Computed values

- CoPt2Sn4 intermetallic in R-3m, rhombohedral: r2SCAN G 40.6 GPa, elastic modulus 108 GPa, lateral contraction ratio ν 0.33, theoretical density 10.7 g/cm³, bulk modulus 106 GPa, universal anisotropy 0.36
- EuRu4P12 in Im-3: r2SCAN G 105 GPa, elastic modulus 262 GPa, lateral contraction ratio ν 0.24, theoretical density 5.87 g/cm³, bulk modulus 170 GPa, universal anisotropy 0.03
- YSc2Fe9 intermetallic in R-3m, rhombohedral: r2SCAN G 63.8 GPa, elastic modulus 162 GPa, lateral contraction ratio ν 0.27, theoretical density 6.42 g/cm³, bulk modulus 116 GPa, universal anisotropy 0.13
- MgSnF6 (magnesium hexafluorostannate) in P312, trigonal: r2SCAN G 36.6 GPa, elastic modulus 89.3 GPa, lateral contraction ratio ν 0.22, theoretical density 4.29 g/cm³, bulk modulus 51.9 GPa, universal anisotropy 0.69
- Cu2HgSSnTe3 in Cm, monoclinic: r2SCAN+rVV10 G 20.7 GPa, elastic modulus 55.4 GPa, lateral contraction ratio ν 0.34, theoretical density 6.53 g/cm³, bulk modulus 56.0 GPa, universal anisotropy 0.81
- Ni3AuGa2 in P4/mmm: r2SCAN G 46.4 GPa, elastic modulus 128 GPa, lateral contraction ratio ν 0.38, theoretical density 11.3 g/cm³, bulk modulus 179 GPa, universal anisotropy 5.2
- Ta3Ru4Zn intermetallic in P4/mmm, tetragonal: r2SCAN G 111 GPa, elastic modulus 292 GPa, lateral contraction ratio ν 0.31, theoretical density 13.9 g/cm³, bulk modulus 260 GPa, universal anisotropy 0.14
- MgHf2Zn6 intermetallic in P6/mmm, hexagonal: r2SCAN G 65.7 GPa, elastic modulus 162 GPa, lateral contraction ratio ν 0.23, theoretical density 8.64 g/cm³, bulk modulus 101 GPa, universal anisotropy 0.10
- LaCo3CuC (lanthanum cobalt copper carbide) in P6/mmm, hexagonal: r2SCAN G 75.8 GPa, elastic modulus 195 GPa, lateral contraction ratio ν 0.29, theoretical density 8.57 g/cm³, bulk modulus 153 GPa, universal anisotropy 0.30
- C11H9CuIN3O in P-1: r2SCAN+rVV10 G 3.8 GPa, elastic modulus 10.2 GPa, lateral contraction ratio ν 0.36, theoretical density 2.13 g/cm³, bulk modulus 11.1 GPa, universal anisotropy 9.3
- Na2CS3 (sodium thiocarbonate) in C2/c, monoclinic: r2SCAN G 6.7 GPa, elastic modulus 17.8 GPa, lateral contraction ratio ν 0.33, theoretical density 1.99 g/cm³, bulk modulus 17.5 GPa, universal anisotropy 2.7
- Rb2CoSe2 in Ibam: r2SCAN+rVV10 G 8.8 GPa, elastic modulus 23.7 GPa, lateral contraction ratio ν 0.34, theoretical density 4.16 g/cm³, bulk modulus 24.9 GPa, universal anisotropy 2.8
- YSc5Ru4 in P4/mmm: r2SCAN G 44.8 GPa, elastic modulus 117 GPa, lateral contraction ratio ν 0.31, theoretical density 6.35 g/cm³, bulk modulus 101 GPa, universal anisotropy 0.83
- La4Pd3Ag intermetallic in Pmm2, orthorhombic: r2SCAN G 15.0 GPa, elastic modulus 41.8 GPa, lateral contraction ratio ν 0.39, theoretical density 7.72 g/cm³, bulk modulus 64.5 GPa, universal anisotropy 0.58
- TiMn2Ga4 intermetallic in I4/mmm, tetragonal: r2SCAN G 64.7 GPa, elastic modulus 157 GPa, lateral contraction ratio ν 0.22, theoretical density 7.05 g/cm³, bulk modulus 90.6 GPa, universal anisotropy 0.49
- MgZnSn2As4 (magnesium zinc tin arsenide) in I-4, tetragonal: r2SCAN+rVV10 G 29.0 GPa, elastic modulus 74.9 GPa, lateral contraction ratio ν 0.29, theoretical density 4.98 g/cm³, bulk modulus 59.5 GPa, universal anisotropy 0.70